Crystal, Symmetry, Case, Theory, Calculated energy gap [eV]
YAgTiS4, "Imma, orthorhombic", on the lattice of YAgHfS4, HISS, 1.43
ordered Mg0.5Hg0.5Se, "P-4m2, tetragonal", -, MS0, 0.96
Co5Pt, "Cmmm, orthorhombic", -, DFT (LDA), 0.00
YZrPt4Al2, "P-6m2, hexagonal", -, hybrid DFT (HSE06), 0.00